1. monoclinic HfO2 in P21/c, Ti on Hf's site next to a vacancy of O, in its lowest form at each charge: HSE06 (remark: not checked against measurements) (+2/+1) CTL above the VBM 3.08 eV, pressure coefficient of the energy separation from the VBM up to the (+2/+1) level 9 meV/GPa, pressure dependence of the (+2/+1) level depth below E$_C$, d(E$_C$ − E$_T$)/dP -8 meV/GPa